Al(NMe2)3 adsorbed on bare Mo(110), non-dissociative adsorption, θ = 0.89 nm⁻²
functional: rev-vdW-DF2
remark: the same calculation in r2SCAN+rVV10 missed its lab check; counts from the monomer, though the vapour can be largely dimers
adsorption energy (negative if bound): -3.13 eV